Simulation summary

r²SCAN with HSE06 band edges gives a native O interstitial in monoclinic As$_{2}$O$_{7}$Ti (space group C2/c) a zero-phonon line energy E$_{ZPL}$ for capture of an electron by the defect with charge -1 of 2.30 eV, a Franck–Condon shift for electron capture at charge -1 of 1.56 eV, a mean energy of the phonons coupled to electron capture by a center of charge -1 of 66 meV, a lower bound on the Huang–Rhys factor S for electron capture in charge state -1 of 23.7 and a classical barrier height E$_{b}$ for radiationless electron capture at defect charge -1 of 0.09 eV.

r²SCAN+rVV10 with HSE06 band edges gives a native Cu interstitial in hexagonal CuSbSr (space group P6$_{3}$/mmc) a (0/+) charge transition level above the VBM of 0.20 eV and a (0/+) charge transition level below the CBM of 0.21 eV.

r²SCAN gives O migration by the vacancy mechanism in AlN (space group P63mc) (wurtzite, on N's site, paired with a vacancy of N, charge +2) (remark: The guest and the vacancy have formal charges of one sign, so they may repel, and be kept together only by the definition) an energy barrier for migration within the (0 0 1) plane of 4.55 eV, a highest TS energy among impurity hops of 4.35 eV and an upper bound to the energy barrier for migration in three dimensions of 4.93 eV.

r²SCAN with HSE06 band edges predicts that H in an interstitial position in baddeleyite-type O$_{2}$Ti (space group P2$_{1}$/c) (in the growth that favours it most) (remark: further charges may be stable) has a defect formation enthalpy with the Fermi energy at midgap of 0.30 eV.

r²SCAN predicts that a (110)-oriented surface of A15 Mo$_{3}$Si (a half-occupied layer of Si termination above Mo) has an electron work function of 4.6 eV.

HSE06 predicts that a (012)-oriented surface of monoclinic BrHK$_{2}$O (space group P2$_{1}$/m) (H (out of KHBr) termination above O, K, KBr (out of KHBr) and KHBr, from the bulk band edges) has a CBM depth below vacuum of 0.9 eV.

r²SCAN+rVV10 with HSE06 band edges gives C on Sb's site in InAl3Sb4 (space group P-43m) a (−/0) charge transition level above the VBM of 0.05 eV and a (−/0) charge transition level below the CBM of 1.46 eV.

r²SCAN+rVV10 with HSE06 band edges gives a Sb monovacancy in tetragonal AlGa$_{2}$Sb$_{3}$ (space group I$\bar{4}$m2) (site 2c at 0 0.5 0.25) (remark: further charges may be stable) a zero-phonon line (ZPL) for hole capture at q = -3 of 0.87 eV, a relaxation energy for hole capture in charge state -3 of 0.30 eV, an average phonon energy for hole capture in charge state -3 of 12 meV, a lower bound on the HR factor for hole capture at charge -3 of 25.7, a classical hole capture barrier from the configuration coordinate diagram (initial charge -3) of 0.26 eV and an emission maximum assuming radiative hole capture by a center of charge -3 of 0.56 eV.